First-principles data

tantalum vanadium sulfide Ta3VS10 in Pm, #6 | vdW-DF-C09 | volume 26.0 Å³ per atom
LiLaH2F2 in R3m, #160, pressure: 8 GPa | PBE0@PBE | calculated band gap 4.53 eV
CrAsS4, freestanding sheet, in-plane strain: +1.5%, biaxial | PBEsol (remark: not the ground state) | work function 5.81 eV
lithium manganese oxide Li4Mn3O6 in P1, #1 | PBE+U | largest spin moment on one atom 4.540 μB
ReNb3S4Se4 in P3m1, #156, under biaxial strain of +2% in the (0001) plane | r2SCAN+D3(BJ) | calculated band gap 0.00 eV
NaBiTi2O6 (sodium bismuth titanate) in R3, #146 | r²SCAN | volume 11.8 Å³ per atom
TaSe2 (tantalum diselenide), freestanding sheet, +2% in-plane uniaxial strain perpendicular to the shortest lattice vector, other dimensions fixed | PBEsol | mean distance to the nearest neighbour 2.590 Å | height between the outermost atoms 3.317 Å | shortest distance from Se to its first shell of neighbours 2.590 Å | longest distance from Se to its first shell of neighbours 2.604 Å
aluminum vanadium nitride Al3V3N8 in Pm, #6 | PET-OMat-S+D3(BJ) (machine-learned potential) | formation energy -0.87 eV per atom
SnMg2GeO6 in R3, #146, -0.8% strain applied along the [1-100] axis | PBEsol | lattice constant a 5.104 Å | lattice constant c 13.87 Å | density 5.317 g/cm³ | mean distance to the nearest neighbour 1.954 Å | shortest distance from Ge to its first shell of neighbours 1.875 Å | longest distance from Ge to its first shell of neighbours 1.982 Å
lithium beryllium nitride LiBeN in P21/c, #14 | r²SCAN | calculated band gap 3.20 eV
CsCl-type AlIr | SevenNet-l3i5 (machine-learned potential) | volume 13.7 Å³ per atom
TiN (titanium nitride) | PBEsol | density of states within about 0.2 eV of the Fermi level 0.400 states/eV per atom | mean Fermi velocity 7.374 10⁵ m/s
barium tantalum oxide Ba2Ta2O7 in Fd-3m, #227 | revTPSS | formation energy -2.87 eV per atom
hexagonal lanthanum oxide in P-3m1, #164, under biaxial strain of -1.6% in the (0001) plane | PBEsol (remark: doubtful) | hole mass (harmonic mean over directions) 1.311 m_e
Ru2Br3I3 in Amm2, #38, under biaxial strain of +2.4% in the (100) plane | PBE+D3(BJ) | lattice constant a 5.946 Å | lattice constant b 11.75 Å | lattice constant c 6.829 Å | density 5.724 g/cm³ | mean distance to the nearest neighbour 2.582 Å | shortest distance from Ru to its first shell of neighbours 2.539 Å
CoCl2 (cobalt chloride) in P-3m1, #164, using the CoBr2 cell parameters | LDA (remark: without LO-TO splitting) | highest zone-center phonon frequency 253 cm⁻¹